First-principles data

r2SCAN+rVV10 run on bare Ta(110), surface Ta atom (bonded to 14 Ta, and to N of the adsorbate; 2.2 Å below the adsorbate-free surface's top heavy atom) beside adsorbed atomic N, coverage 0.81 per nm² finished: shortest Ta–Ta bond length = 2.85 Å, Ta-Ta bond length (max) = 3.37 Å, tantalum–nitrogen bond distance to the adsorbate = 2.43 Å